First-principles data

Hf₂Pd₃Si₄ [P3̄m1, #164], lattice parameters set to Hf₂Ni₃Si₄ values / DFT (PBEsol) / average DOS within approximately ±0.2 eV of the Fermi level: 0.337 states/eV per atom
AgSnBi₂Te₄ [P2/m, #10], at 2 gigapascals / r2SCAN meta-GGA (remark: doubtful) / average DOS within approximately ±0.2 eV of the Fermi level: 0.555 states/eV per atom